transition-state theory on r²SCAN+rVV10 run on pristine Cu(111), reaction SiH3(NSi2H6) → SiH2(NSi2H6)* + H*, 0.88 nm² cell, gas at 10 Pa (remark: this method missed its lab check on sticking probabilities) finished: Arrhenius activation energy of the reaction from the adsorbed state at 250 °C = 0.00 eV, log10 of the prefactor of the reaction from the adsorbed state in s⁻¹ at 250 °C = 13.0, log k (base 10, k in s⁻¹) for the surface reaction from the adsorbed state at 250 °C = 13.0, log10 of the reverse rate constant in s⁻¹ at 250 °C = 8.1, log10 of the reactive sticking coefficient at 250 °C = 0.0
rev-vdW-DF2//r²SCAN+rVV10 run on amorphous SiO2 with 4.1 OH per nm², reaction O-H* + HfCp(NMe2)3 → O-Hf(C5H5)(NMe2)2* + HNMe2 (HfCp(NMe2)3 = (cyclopentadienyl)tris(dimethylamido)hafnium) at a full inhibitor layer of acetic acid (bound by AcOH + OH* → C2H3O2* + H2O; 3.4 per nm²), less one molecule per cell,, 1.45 nm² cell (remark: not checked against measurements; one patch of a glass that a learned potential made; the slab has a lower form) finished: ΔE_rxn (separated reactants → adsorbed products) = -1.36 eV, ΔE_rxn (separated reactants → separated products) = -1.07 eV
r²SCAN+rVV10 run on clean W(110) surface after uptake of 14.2 O atoms/nm², 0.85 nm² cell (remark: from a provisional projection) finished: pre-modification mean ICOHP of the W-W back bonds that survive, at surface W that becomes bonded to 3 added O = -2.60 eV, bond-averaged ICOHP for intact back bonds from surface W with 3 added O to neighboring W, after modification = -2.09 eV
r²SCAN+rVV10 run on hydroxylated α-Al₂O₃(0001) slab bearing 15.3 bridging OH per square nanometer of surface, band of the bend of OH bonded to two Al (the 2nd highest in wavenumber of 3 such; 2 modes per cell) at the reacting site before the step O-H* + O-HfCl3* → (O)2HfCl2* + HCl (earlier: HfCl4 binds at O-H and loses Cl as HCl), 1.4 nm² cell (remark: such values missed their lab check in r2SCAN+rVV10) finished: ω_harm (intensity-weighted mean) = 855 cm-1
B3LYP-D4/C-PCM run on the intermediate in the aqueous cleavage of the Si-O bond of Si(OSiH3)(OH)2-OH (a cluster model of SiO2) by HF with H3O⁺, 3 further explicit waters, etchant at 1 mol/L, its parts already together, associative path; at this point: adduct finished: distance between the central Si and the leaving O = 1.881 angstrom, new Si–F bond length = 1.701 angstrom, angle between the newly formed bond and the leaving-group bond = 179 °
DFT (LDA) run on tetragonal (P42/nmc) Hf0.5Zr0.5O2 with S on 3.12% of the anion sites, stress-free, one quasi-random Hf16Zr16O62S2 cell (remark: not checked against measurements; the tetragonal cell is distorted, and is tetragonal only on average) finished: short lattice constant of the pseudocubic cell = 5.061 angstrom, middle pseudocubic lattice parameter = 5.083 angstrom, length of the longest pseudocubic cell edge = 5.167 angstrom
RPBE on rescaled rev-vdW-DF2 geometries run on O in place of one Ru atom 4.2 Å below the Ru(0001) surface, O relaxes off the site (remark: the same calculation in rev-vdW-DF2 missed its lab check on pure metals) finished: substitution energy of O for Ru (O referenced to gas-phase H₂O minus H₂, Ru to solid Ru) = 4.06 eV
rev-vdW-DF2//r²SCAN+rVV10 run on Ge(001) 2×1 surface without co-adsorbates, reaction BH2* → BH* + H* (decomposition of an adsorbed fragment; the group's H moves to a surface Ge atom that is three or more bonds from its site, and its B atom bonds to a surface Ge atom that is two bonds from its site) at the two atoms of one dimer (Ge-BH2 and Ge-H), 2.56 nm² cell (remark: not checked against measurements; the surface rearranged as it relaxed) finished: ΔE_rxn, product at the best site found = 0.23 eV
HISS run on an O vacancy with added N near the interface of amorphous Al2O3 on amorphous InGaZn4O7, 0.1 Å into the amorphous Al2O3 from interface 1 (remark: one site in one model; the same calculation in HSE06 missed its lab check) finished: defect level (+1/-1) above E_V of a-InGaZn₄O₇ = 2.07 eV
HSE06-D3(BJ)//r²SCAN+rVV10 run on Cl-passivated Si(001)-2×1, reaction GeCl2(g) + Cl* → GeCl3* (insertion in a surface bond) at a surface Si atom, 2.36 nm² cell (remark: not checked against measurements) finished: energy change on reactant adsorption (adsorbed minus separated) = -0.44 eV, E(product) − E(separated reactants) = -0.48 eV
DD-PBE0 on HSE06 geometries run on cubic diamond (carbon), substitutional chlorine impurity (ClC), charge +2, spin 1/2, about C3v symmetry, nucleus: Cl with 4 C at 1.73 to 2.05 Å, part of the defect, 2.05 Å from the atom with the most spin finished: C_Q(³⁵Cl) = 57.7 MHz, Voronoi atomic spin population ρ = 0.187 electrons
rev-vdW-DF2 run on an adlayer of AlF on Ir(211), 1.09 nm² cell finished: work function for an areal density of 16.4 adsorbates per nm² = 4.53 eV, layer-averaged Bader charge of the adsorbates at a surface density of 16.4 nm⁻² = 1.32 e
rev-vdW-DF2 run on HF adsorbed on Mo(110) already carrying 10.7 O adatoms per square nanometre, 1.12 nm² cell (remark: the layer has a lower arrangement that the search missed) finished: net QTAIM charge on the adsorbate = -0.01 e, adsorption-induced work function change = -0.06 eV, highest unscaled harmonic adsorbate frequency ω_max = 3086 cm-1
r²SCAN+rVV10 on rev-vdW-DF2 geometries run on bare (-111)-oriented monoclinic HfO₂ surface, ordered monolayer of the thiol C12H10S (R-SH → RS* + H*, R = biphenyl-4-yl, H* on a surface anion), 2.29 molecules per nm², 1 per cell (remark: this kind of calculation missed its lab check; such changes were mostly too negative) finished: WF shift vs. uncoated substrate (flat-band vacuum-level step) = -0.63 eV
DFT-r2SCAN run on a-InGaZnO₄ at a low density of 4.75 g/cm³, O atom (bonded to 2 In and 1 Ga; 3.55 Å from the defect) at interstitial H (charge -1; as a hydroxyl; nearest metals Ga at 2.3 Å, Zn at 2.5 Å, Ga at 2.7 Å, Ga at 2.8 Å and Zn at 3.0 Å) (remark: such values missed their lab check; a learned potential made the glass; it may ionize in a larger cell; metals trap two of the electrons, and in HSE06 such forms are almost never as stable as charge +1; includes a lasting rearrangement of the glass) finished: ¹⁷O quadrupolar coupling constant C_Q = 5.27 MHz, electric field gradient asymmetry parameter = 0.60
RPBE//r²SCAN+rVV10 run on initially clean wurtzite ZnO(10-10) surface after adsorption of 1.5 HCl molecules per nm², removal of one surface atom as ZnCl2(g), 1.34 nm² cell (remark: not checked against measurements; an upper bound) finished: energy cost of removal at the easiest site found, with any ligands abstracted from the surface = 2.01 eV
PBE0-D3(BJ)//ωB97X-D3(BJ) run on gas-phase dissociation InMe2(OCH2CF3) → InMe(OCH2CF3) + CH3 (remark: not checked against measurements) finished: 0 K bond dissociation energy = 2.57 eV
HSE06 on r²SCAN geometries run on amorphous In-Ga-Zn oxide (In:Ga:Zn = 3:1:2), O atom (bonded to 1 In, 1 Ga and 2 Zn; 3.25 Å from the defect) at interstitial H (charge +1; as a hydroxyl; nearest metals Zn at 2.3 Å, Zn at 2.3 Å, In at 2.6 Å, In at 2.9 Å and In at 3.0 Å) (remark: such values missed their lab check; a learned potential made the glass) finished: ¹⁷O quadrupolar coupling constant C_Q = -3.00 MHz
RPBE//rev-vdW-DF2 run on breakdown of CH₃OH* into CH₃* and OH* on an Rh(111) surface carrying a preadsorbed Cl layer of 6.0 atoms per nm², 1.01 nm² cell finished: E_TS − E_IS, with the adsorbed reactant as initial state = 2.11 eV, activation energy of the reverse reaction from the separately adsorbed products = 1.64 eV, transition-state energy relative to the gas-phase reactant = 2.11 eV, transition-state energy relative to that on the clean surface, both referenced to the gas phase = 0.14 eV
a collision-limit estimate on CCSD(T)//PBE0-D3(BJ) run on gas-phase reaction Rh(allyl)(CO)2 → Rh(allyl)(CO) + CO (remark: not checked against measurements) finished: upper limit of log10 k∞ (k∞ in s⁻¹) at 200 °C = -2.2, upper limit of log10 k∞ (k∞ in s⁻¹) at 300 °C = 1.3, upper limit of log10 k∞ (k∞ in s⁻¹) at 400 °C = 3.8
DFT-r2SCAN run on single H atom inserted into amorphous Ti₃₅Al₁₅N₅₀, in one cell, at the most stable site, with nearby atoms Ti 1.86, Ti 1.89, Ti 1.89, Ti 1.94 Å away (remark: a learned potential made the glass) finished: frequency of the lowest of three localized H vibrations with the host held fixed = 1182 cm-1, H vibrational frequency (host atoms fixed, middle of three modes) = 1218 cm-1, ν_max of the three H modes (host fixed) = 1462 cm-1
PBE0-D3(BJ)//ωB97X-D3(BJ) run on F atom loss from gaseous CrF₃ to form CrF₂ (remark: not checked against measurements) finished: 0 K bond dissociation energy = 4.56 eV
transition-state theory on r²SCAN+rVV10 run on amorphous Ta₂O₅ film surface with an areal OH density of 4.7/nm², reaction O-H* + RuO4 → O-RuO3(OH)*, 1.27 nm² cell, gas at 10 Pa (remark: this method missed its lab check on sticking probabilities; a lower path may exist; one patch of a glass that a learned potential made; the slab has a lower form) finished: Arrhenius activation energy of the reaction from the adsorbed state at 250 °C = 1.38 eV, log10 of the prefactor of the reaction from the adsorbed state in s⁻¹ at 250 °C = 11.0, log k (base 10, k in s⁻¹) for the surface reaction from the adsorbed state at 250 °C = -2.3, log10 of the reverse rate constant in s⁻¹ at 250 °C = 9.8, log10 of the gross forward rate per site in s⁻¹ at 250 °C, not corrected for the reverse reaction = -7.5
ωB97M-V//PBE0-D3(BJ) run on the gas-phase reaction Rh(acac)3 → Rh(acac)2(CH3) + CH3C(O)CHCO, acac: acetylacetonate (remark: this method missed its lab check on main-group barriers; a bond opens before this saddle, over an unknown barrier) finished: enthalpy of activation at 298 K for a single step = 242.2 kJ mol⁻¹